DFT results

At the DFT-r2SCAN level, a lead substitutional on bismuth (next to 4 Au and 6 Sb) in In$_{3}$Au$_{4}$Sb$_{3}$Bi$_{2}$ (Cm) (1 in every 6 substituted) shows a D(E) averaged from about 0.4 eV below to about 0.4 eV above E$_{F}$ of 0.355 states/eV per atom.

According to MVS, ZrTi$_{4}$Mn (C2/m) has a D(E) averaged from about 0.4 eV below to about 0.4 eV above E$_{F}$ of 0.828 states/eV per atom.